Within r²SCAN, Si substituting for Ni at the coincidence interface of NiAl(110) with Si-terminated 3C-SiC(111) (one solute per 1.16 nm² of interface, lattice-matched at 10:14 surface cells with a 10.9° twist, mismatch strain of 1.4% and -0.6% taken up by SiC) (remark: not checked against measurements; an idealized interface, with no sites tried inside the SiC; includes a transfer of charge that parted faces wouldn't have) is found to have a surface segregation energy from a substitutional site in bulk NiAl to the SiC fracture surface (negative if favorable) of -2.14 eV.